Crystal & Symmetry & Case & Method & Result \\
\hline
Nb5Te2 & I4/mmm & -2% (001) biaxial strain & vdW-DF-cx & density of states within about 0.2 eV of the Fermi level 0.853 states/eV per atom \\
AlBa2GeP & P21/m & - & r²SCAN & volume 32.9 Å³/atom \\
GeIr2Si3Ti4 & Immm & - & PET-OMat-S (machine-learned potential) & bulk modulus 170 GPa \\
KO7V2Y & P4/mmm & - & r²SCAN & net magnetic moment 0.00 μB/atom \\